Simulation summary

Compound	Symmetry	Case	Theory	Remark	Result
the transition state of the gas-phase protolysis TiI4 + HN(CH3)2 → Ti(N(CH3)2)I3 + HI	-	singlet path	ωB97X-D3(BJ)	-	imaginary frequency magnitude 821 cm-1; sum of Hirshfeld charges on the atoms of the first reactant -0.19 e
gas-phase dissociation GeMe2Br⁺ → GeMeBr⁺ + CH3	-	-	ωB97M-V//ωB97X-D3(BJ)	not checked against measurements	ΔE of dissociation at 0 K 3.49 eV
gas-phase reaction CH3CH(CH3)NCHCH3 → CH3CHCH2 + CH3CHNH	-	-	rev-vdW-DF2//PBE0-D3(BJ)	not checked against measurements	heat of reaction, ΔH, at 298 K 91.0 kJ mol⁻¹
AlN	P63mc	ordered alloy with Si on 1 of 8 Al sites, wurtzite structure, neutral Al7SiN8 cell of symmetry P3m1, in tension along [0001], other stresses relaxed	r2SCAN	run without spin, though a magnetic state lies lower at the highest stress	elastic strain energy per atom under a tensile strain of 1% 1.0 meV atom⁻¹; elastic strain energy per atom under a tensile strain of 2.5% 6.2 meV atom⁻¹; elastic strain energy per atom under a tensile strain of 5% 25.5 meV atom⁻¹; elastic strain energy per atom under a tensile strain of 7.5% 57.4 meV atom⁻¹; elastic strain energy per atom under a tensile strain of 10% 100.3 meV atom⁻¹; elastic strain energy per atom under a tensile strain of 12.5% 149.0 meV atom⁻¹
reaction MoO2Br2(g) + SiH4(g) → MoO2(SiH3)Br(g) + HBr(g)	-	-	transition-state theory with Eckart tunneling on PBE0-D3(BJ)//ωB97X-D3(BJ)	not checked against measurements	log10 of the high-pressure-limit rate constant (cm³ molecule⁻¹ s⁻¹) at 100 °C -33.4; log10 of the high-pressure-limit rate constant (cm³ molecule⁻¹ s⁻¹) at 200 °C -29.0; log10 of the high-pressure-limit rate constant (cm³ molecule⁻¹ s⁻¹) at 300 °C -26.0; log10 of the high-pressure-limit rate constant (cm³ molecule⁻¹ s⁻¹) at 400 °C -23.9
gaseous Co(dmap)2	-	dmap: 1-dimethylamino-2-propoxo	r2SCAN-D4//PBE0-D3(BJ)	-	energy of the quartet relative to the doublet 45.6 kJ/mol
a-InZnO (In:Zn = 1:1)	-	O atom (bonded to 3 In and 1 Zn; 3.67 Å from the defect) at interstitial H (charge +1; as a hydroxyl; nearest metals Zn at 2.5 Å, Zn at 2.6 Å, Zn at 2.6 Å, Zn at 2.7 Å and Zn at 2.7 Å)	r2SCAN	not checked against measurements; a learned potential made the glass; the structure isn't a minimum in HSE06; includes a lasting rearrangement of the glass; without the cell's charged background, about 0.2 eV higher per unit of positive charge; with the core hole its sign may differ	initial-state O 1s binding energy relative to the average for oxygen in the defect-free film 0.16 eV; initial-state O 1s core-level binding energy shift relative to the same atom in the defect-free structure 0.14 eV
regular Si-O bond near the interface of SiO2 on the polar faces of GaN	-	1.3 Å into the amorphous SiO2 from interface 1, the Ga face, (0001), of GaN against SiO2, total charge 0, reaction: Si-O + H2O → Si-OH + H-O	r2SCAN+rVV10	one path at one site in one model; an end point may not be fully relaxed; more than one step, with one saddle converged; not checked against measurements	apparent activation energy relative to the separated neutral site and gas-phase H2O 0.56 eV
amorphous Si2N2O with 1.7 NH2, 3.4 OH and 3.4 NH per nm²	-	reaction NH2* + aniline → NHPh* + NH3 (surface group's replacement), 1.18 nm² cell	RPBE//r2SCAN+rVV10	not checked against measurements; a higher saddle may lie on the way; its edge-sharing tetrahedra may be unusually reactive; one patch of a glass that a learned potential made	energy barrier relative to the adsorbed reactants 1.91 eV; E(TS) − E(separated reactants) 2.06 eV; ΔE‡_rev (adsorbed products → TS) 1.81 eV; effective barrier with desorption included (largest climb from any state to a later one along the reaction path) 2.06 eV
β-silicon nitride	-	C–Hf complex (CSi–HfSi), charge -2, C1 symmetry, local vibrational mode: the highest of 2, mainly a stretch of N-C	RPBE at r2SCAN's lattice	-	harmonic wavenumber ν̃ 1466 cm-1
gas-phase dissociation Te(iPr)Cl⁻ → Te(iPr)⁻ + Cl	-	-	ωB97M-V//ωB97X-D3(BJ)	not checked against measurements	ΔE of dissociation at 0 K 2.46 eV
MoCl4* + SiI3* -> MoCl3* + SiClI3* on Si-terminated tetragonal MoSi2 (112)	-	-	optB88-vdW//rev-vdW-DF2	this method puts whole depositions too far uphill; an adsorbate has partly split	Δ_rE for separately adsorbed species -1.61 eV